Calculations on the neutral Te vacancy (VTe) (next to 2 Bi) in BiSb3Te6 [No. 8] (30-atom cell, from the pure elements) with PBE+rVV10L (remark: doubtful: it includes the strain energy of another functional's geometry) yield a formation energy of 1.1 eV.
With r2SCAN, we obtain for a neutral Te interstitial (Te_{i}) in SnGeSb2Te5 [No. 8] (36-atom cell, from the pure elements) (remark: doubtful: it includes the strain energy of another functional's geometry) a formation energy of 1.2 eV.
With PBEsol+D3(BJ), we obtain for a neutral As-on-P antisite (site 2 of 2) in Ga3AlP2As2 [R3m] (32-atom cell, from the pure elements) (remark: doubtful: it includes the strain energy of another functional's geometry) a formation energy of 0.1 eV.
With r2SCAN+D3(BJ), we obtain for a neutral interstitial Cu atom (Cu_{i}) in t-Te (27-atom cell, from the pure elements) (remark: doubtful: it includes the strain energy of another functional's geometry) a formation energy of 1.1 eV.
Calculations on the neutral As vacancy (VAs) (site 2 of 4) in In2Al5As7 [No. 119] (28-atom cell, from the pure elements) with PET-OMat-S+D3(BJ) (machine-learned potential) yield a formation energy of 2.6 eV.
With PBEsol, we obtain for a neutral interstitial Li atom (Li_{i}) in wurtzite AlN [No. 186] (36-atom cell, Al-rich) (remark: doubtful: it includes the strain energy of another functional's geometry) a formation energy of 3.7 eV.
With LDA, we obtain for a neutral Al vacancy (site 3 of 5) in GaAl5P3Sb3 [P1] (24-atom cell, from the pure elements) (remark: doubtful) a formation energy of 1.8 eV.
Calculations on the neutral S vacancy (VS) in HgZnSSe [No. 160] (28-atom cell, from the pure elements) with PBEsol yield a formation energy of 1.7 eV.
Calculations on a neutral W interstitial (W_{i}) in W4S5Se3 [No. 6] (24-atom cell, from the pure elements) with LDA (remark: doubtful: it includes the strain energy of another functional's geometry) yield a formation energy of 3.8 eV.
With PET-OMAD-S (machine-learned potential), we obtain for the neutral Sb vacancy (VSb) (next to 3 Al and 1 Ga) in GaAl4Sb5 [No. 8] (50-atom cell, from the pure elements) a formation energy of 3.1 eV.
With PBEsol, we obtain for a neutral Ga antisite on the As site (GaAs) (next to 3 Al and 1 Ga) in Ga2AlPAs2 [No. 156] (24-atom cell, from the pure elements) (remark: doubtful) a formation energy of 2.4 eV.
Calculations on a neutral Nb-on-Sn antisite in A15 Nb3Sn [Pm-3n] (32-atom cell, Sn-rich) with r2SCAN yield a formation energy of 0.7 eV.
With LDA, we obtain for a neutral Sn vacancy (site 2 of 2) in Sn2Si4C5Ge [Pm] (24-atom cell, from the pure elements) (remark: doubtful: it includes the strain energy of another functional's geometry) a formation energy of 4.1 eV.
Calculations on a neutral N vacancy (site 8 of 8) in Si5GeN8 [Pm] (28-atom cell, from the pure elements) with PBE (remark: doubtful) yield a formation energy of 5.4 eV.
With PW91, we obtain for the neutral Se vacancy (VSe) in Cd4SSeTe2 [No. 160] (32-atom cell, from the pure elements) (remark: doubtful: it includes the strain energy of another functional's geometry) a formation energy of 2.6 eV.
Calculations on the neutral Hf vacancy (VHf) in cubic Laves phase HfW2 (24-atom cell, W-rich) with PBEsol yield a formation energy of 6.1 eV.
Calculations on the neutral P vacancy (VP) in Pt5InP [No. 123] (28-atom cell, from the pure elements) with PBE yield a formation energy of 3.2 eV.
Calculations on a neutral Ti vacancy in Be12Ti [I4/mmm] (52-atom cell, Be-rich) with PBE yield a formation energy of 2.3 eV.
With LDA, we obtain for the neutral Ge vacancy (VGe) in zinc-blende SiGe (32-atom cell, Ge-rich) (remark: doubtful: it includes the strain energy of another functional's geometry) a formation energy of 4.0 eV.
Calculations on the neutral S vacancy (VS) (site 4 of 4) in MoW3S8 [No. 44] (24-atom cell, from the pure elements) with LDA (remark: doubtful: it includes the strain energy of another functional's geometry) yield a formation energy of 4.0 eV.
With LDA, we obtain for a neutral Mg antisite on the Si site (MgSi) in chalcopyrite MgSiN2 (32-atom cell, from the pure elements) (remark: doubtful: it includes the strain energy of another functional's geometry) a formation energy of 6.4 eV.
With RPBE, we obtain for a neutral In vacancy (6-fold site) in CuIn5O8 [F-43m] (28-atom cell, from the pure elements) a formation energy of 5.1 eV.
Calculations on the neutral O vacancy (VO) (next to 1 Hf and 1 Ti) in Pb2HfTiO6 [No. 25] (40-atom cell, from the pure elements) with r2SCAN yield a formation energy of 5.4 eV.
Calculations on a neutral C vacancy (next to 4 Si) in SiGeC2 [P-4m2] (32-atom cell, from the pure elements) with PET-OMat-S (machine-learned potential) yield a formation energy of 3.7 eV.
Calculations on a neutral Si vacancy in 2H-SiC [P63mc] (48-atom cell, C-rich) with PBEsol (remark: doubtful: it includes the strain energy of another functional's geometry) yield a formation energy of 7.8 eV.
With LDA, we obtain for a neutral C interstitial in ScTaB4 [Pmmm] (24-atom cell, from the pure elements) (remark: doubtful: it includes the strain energy of another functional's geometry) a formation energy of 5.5 eV.
Calculations on the neutral As vacancy (VAs) in Ge2As2Te5 [No. 164] (36-atom cell, from the pure elements) with LDA (remark: doubtful: it includes the strain energy of another functional's geometry) yield a formation energy of 0.9 eV.
With MACE-MPA-0+D3(BJ) (machine-learned potential), we obtain for a neutral Zn interstitial in ZnO [F-43m] (32-atom cell, O-rich) a formation energy of 6.3 eV.
With PBE, we obtain for the neutral N vacancy (VN) (site 1 of 2) in Y2Sc3AlN6 [No. 12] (36-atom cell, from the pure elements) a formation energy of 2.9 eV.
Calculations on the neutral Cl vacancy (VCl) in NbS2Cl2 [No. 12] (30-atom cell, from the pure elements) with vdW-DF-cx (remark: doubtful: it includes the strain energy of another functional's geometry) yield a formation energy of 3.7 eV.
With PBEsol, we obtain for the neutral O vacancy (VO) (site 2 of 4) in YScSi2O7 [No. 5] (33-atom cell, from the pure elements) a formation energy of 6.0 eV.
Calculations on the neutral Ba vacancy (VBa) in cubic BaNbO3 (40-atom cell, from the pure elements) with PET-MAD-S 1.6 (machine-learned potential) yield a formation energy of 2.9 eV.